Simulation summary

1. solid Cu(thd)2, molecular crystal, space group P21/c, 2 formula units per primitive cell: rev-vdW-DF2 (remark: this method missed its lab check on differences between like compounds; probably too high, as the crystal has no thermal expansion or disorder; a very soft mode may overstate the entropy and pressure) entropy of sublimation at 298 K and 1 bar 276 J/(mol K)
2. gas-phase dissociative ionization e⁻ + ZrCp(NH2)2 → ZrCp(NH2)⁺ + NH2 + 2 e⁻: B2GP-PLYP-D3(BJ)//ωB97X-D3(BJ) (remark: not checked against measurements) thermochemical threshold at 0 K 10.09 eV
3. amorphous SiO2 surface with an OH density of 4.1 nm⁻², reaction O-H* + O-GaEt2* → (O)2GaEt* + C2H6 (later ligand exchange; following O-H* + GaEt3 → O-GaEt2* + C2H6; the grafted Ga is bonded to one O and one OH of the surface), 1.45 nm² cell: rev-vdW-DF2//r²SCAN+rVV10 (remark: not checked against measurements; one patch of a glass that a learned potential made) reaction energy to the separated products -0.34 eV, ΔE_rxn (adsorbed products, before desorption) -0.54 eV, product desorption energy 0.20 eV
4. bare (0001) face of ruthenium, bis(ethylcyclopentadienyl)ruthenium adsorbed on a full inhibitor layer of CF3COOH (bound by CF3COOH → C2O2F3* + ½ H2; 6.3 per nm²), less one molecule per cell,, 1.57 nm² cell, gas at 10 Pa: transition-state theory on rev-vdW-DF2//r²SCAN+rVV10 (remark: not checked against measurements; the inhibitors move aside, over an unknown barrier; with estimated vibrations) lg θ_eq for molecular adsorption at 250 °C, with no reactions considered -7.1
5. reaction SiF* + H* → HF* + Si* on Si-terminated C54-TiSi2(111): harmonic transition-state theory on RPBE//rev-vdW-DF2 (remark: a lower path, on which other bonds change too, may exist) common logarithm of the rate constant of the forward reaction in s⁻¹ per site, at 200 °C and unit coverages -3.3, common logarithm of the rate constant of the forward reaction in s⁻¹ per site, at 300 °C and unit coverages -0.4, common logarithm of the rate constant of the forward reaction in s⁻¹ per site, at 400 °C and unit coverages 1.7
6. Mo-doped antipolar o-HfO2 (Pbca) with 6.25% Mo and 3.12% compensating vacancies, both as fractions of the cation sites, stress-free, one quasi-random Hf29Mo2O64 cell: LDA (remark: not checked against measurements) E − E_Pca2_1 -13.0 meV per formula unit
7. Mo(NMe2)4 adsorbed on amorphous Al2O3 with 7.2 OH per nm², coverage 0.90 per nm², intact: r²SCAN+rVV10 (remark: not checked against measurements; one small patch, and a learned potential made the glass; the surface is metastable, as it has a lower form; at best metastable, as a reacted form is lower in r2SCAN+rVV10) binding energy to the surface (negative if bound) -1.48 eV
8. 3C-silicon carbide [F-43m], Ta interstitial (Ta_i), charge +3, no free-carrier scattering, 1e20 defects/cm³: HSE06 (partly with r²SCAN force constants) + T-matrix and Boltzmann transport (remark: the same calculation in r2SCAN missed its lab check on dopants that give free carriers; the defect's scattering is probably a little low; from a small supercell, whose images affect the defect strongly; rough, as a distortion around the defect is nearly unstable) average phonon-defect scattering rate at 2 THz due to force-constant changes only 2.2 ns⁻¹, average phonon-defect scattering rate at 3 THz due to force-constant changes only 43 ns⁻¹, average phonon-defect scattering rate at 4 THz due to force-constant changes only 240 ns⁻¹, average phonon-defect scattering rate at 6 THz due to force-constant changes only 47 ns⁻¹, average phonon-defect scattering rate at 8 THz due to force-constant changes only 180 ns⁻¹, average phonon-defect scattering rate at 12 THz due to force-constant changes only 180 ns⁻¹
9. beta-gallia, N–vacancy defect pair (NO–VO), charge 0, spin 1/2, on the O site with 3 Ga at a mean 1.91 Å and the O site with 4 Ga at a mean 2.01 Å, about Cs symmetry, nucleus: Ga with 3 O at 1.85 to 1.88 Å, with the most spin: HSE06 (remark: this charge is never the stable one) ⁶⁹Ga quadrupole coupling constant 16.4 MHz, electric field gradient asymmetry parameter 0.56, Voronoi spin population of the atom 0.491 electrons, s contribution to the site's PAW-sphere spin magnetisation 0.134 electrons, PAW-sphere p spin population of the atom 0.126 electrons, N_d↑ − N_d↓ in the atom's PAW sphere 0.006 electrons
10. amorphous In-Ga oxide (In:Ga = 1:1), In atom (neighbours O at 2.04, 2.08, 2.09, 2.22 and 2.29 Å; nearest metal Ga at 3.24 Å; 5.14 Å from the defect) at an O vacancy (charge +1; the missing O was bonded to 3 Ga; nearest metals Ga at 2.0 Å, Ga at 2.0 Å, Ga at 2.4 Å, In at 3.4 Å and Ga at 3.7 Å): HSE06 on r²SCAN geometries (remark: a learned potential made the glass; it may ionize in a larger cell; this form is never the stable one in HSE06) atomic s spin population ρ_s in the PAW sphere 0.010 electrons, atomic p spin population (PAW sphere) 0.004 electrons, d component of the site-projected spin magnetisation (PAW sphere) 0.001 electrons
11. amorphous oxide with a metal composition of In:Ga:Zn = 5:1:3, O atom (bonded to 2 In and 1 Zn; to 2 In and 2 Zn without the defect; 2.92 Å from the defect) at an O vacancy holding two H (charge 0; as two H on metals; the missing O was bonded to 3 In and 1 Zn; nearest metals In at 1.9 Å, In at 2.5 Å, In at 2.5 Å, Zn at 2.6 Å and In at 3.6 Å): r²SCAN (remark: such values missed their lab check; a learned potential made the glass) ¹⁷O C_Q 4.92 MHz, quadrupolar asymmetry parameter η_Q 0.26
12. breaking of the Si-O bond in a cluster model of SiO2, SiF3-OSiF3, on reaction with F⁻ in the aqueous phase, 3 further explicit waters, etchant at 1 mol/L, associative path: PBE0-D3(BJ)/SMD//B3LYP-D4 (remark: this method missed its lab check) Gibbs free energy of the first intermediate (adduct) relative to the separated reactants at 25 °C -42.1 kJ mol⁻¹, Gibbs energy at 25 °C of the second transition state, where the silicon–oxygen bond forms, referenced to infinitely separated reactants -27.9 kJ mol⁻¹, ΔG of the second intermediate vs. separated reactants (adduct, 25 °C) -51.0 kJ mol⁻¹, ΔG of TS3 vs. separated reactants (Si-O bond breaking, 3 H transfers, 25 °C) -13.9 kJ mol⁻¹, ΔG of the product complex vs. separated reactants (25 °C) -44.4 kJ mol⁻¹